{"compound": "Ag3In", "space_group": "P-6m2", "method": "GGA-PBE", "second-order elastic constant C13 [GPa]": 57.16, "second-order elastic constant C33 [GPa]": 117.0, "second-order elastic constant C44 [GPa]": 23.77, "VRH Poisson's ratio": 0.375, "polycrystalline P-wave velocity [km s⁻¹]": 3.238, "aggregate shear-wave velocity VS [km s⁻¹]": 1.447}
{"compound": "CdBe3SeTe3", "space_group": "Pmm2", "method": "GGA-PBEsol", "density [g/cc]": 5.330, "average nearest-neighbour interatomic distance [Å]": 2.379, "a [Å]": 4.030, "lattice constant b [Å]": 8.052, "cell length c [Å]": 5.773, "average Be-site bond length (4 nearest neighbors) [Å]": 2.418}
{"compound": "ordered LiTa0.5Nb0.5O3", "space_group": "P4/m", "system": "under 8 GPa", "method": "GW (G₀W₀@PBE)", "theoretical band gap Eg [eV]": 3.24}
{"compound": "Ba2PCl", "space_group": "R-3m", "system": "ε_biax = +3% in the (10-10) plane", "method": "HSE06@PBE", "theoretical band gap Eg [eV]": 1.84}
{"compound": "ordered Cd0.75Zn0.25Te", "space_group": "P-43m", "method": "HSE06@PBE", "theoretical band gap Eg [eV]": 1.37}
{"compound": "greenockite (CdS)", "experimental value": "band gap = 2.4 eV (295 K)", "method": "GGA-PBE", "theoretical minimum direct band gap [eV]": 1.218}
{"compound": "CoNi4Si10", "space_group": "Immm", "method": "PET-OMat-S (machine-learned potential)", "lowest zone-center optical phonon frequency (negative if imaginary) [cm-1]": 87.21}
{"compound": "CoNiIn", "space_group": "P3m1", "method": "PET-OMat-S (machine-learned potential)", "heat of formation [eV/atom]": 0.12}